Formula, System, Functional, Remark, "d_O-H (new bond, product) [Å]"
amorphous SiO2 with 4.1 OH per nm², "etch step (*O)SiF3 + HF(g) + NH3(g) → *OH + NH3(g) + SiF4(g) (HF breaking the last Si-O back bond, with NH3 as the proton's relay; once the site has reacted with 1 HF), at a site where one Si atom starts bonded to F at 1.56, F at 1.57, F at 1.57, O at 1.59 Å, 1.45 nm² cell", r2SCAN+rVV10, "one patch of a glass that a learned potential made; one site of one small amorphous model; the surface is metastable, as it has a lower form", 0.96